DFT results

Compound, Theory, Remark, Energy of the highest point on the proposed path relative to the adsorbed reactant [eV]
"loss of one Cl atom from adsorbed BCl2 to the Rh(100) surface, leaving BCl* and Cl*", RPBE//rev-vdW-DF2, no saddle was found on the path, 0.20